Calculated properties

KHf2Ta7C9 [P4/mmm]; DFT (r2SCAN) (remark: the magnetic order is undecided); largest atomic moment 0.07 μB; magnetisation 0.03 T; size of the spin polarisation at Fermi level 4 %